optB86b-vdW predicts that the Ga_Ge defect in Co₃GeNiSi₃ (space group R3) (1 in 4) has a DOS near E_F (about ±0.4 eV) of 0.326 states/eV per atom.

r2SCAN gives CdMg₂O₄Zn (space group Amm2) a polycrystalline transverse sound velocity of 2.556 km s⁻¹ and an elastic-constant Debye temperature T_D of 361.5 K.

LDA predicts that a two-dimensional (2D) nanosheet of Janus PtSSe (space group P3m1) (4 layers) (remark: doubtful) has a work function φ of 5.68 eV.

LDA predicts that SSb₂Te₂ (space group R3m) (remark: doubtful: it includes the strain energy of another functional's geometry) has a formation energy from the elements of -0.16 eV/atom.